| formula | space group | theory | ρ [g/cm³] | average nearest-neighbor distance [Å] | lattice parameter a [Å] | cell parameter along the b axis [Å] | lattice angle β of the conventional cell [degrees] | average distance from the Sn site to its 4 nearest neighbors [Å] | experiment |
|---|---|---|---|---|---|---|---|---|---|
| tin dioxide | P2₁/c, monoclinic | HSE06 hybrid DFT | 6.923 | 2.046 | 7.606 | 5.016 | 123.0 | 2.059 | SnO2 (cassiterite, P42/mnm): density = 7 g/cm³ (synthetic) |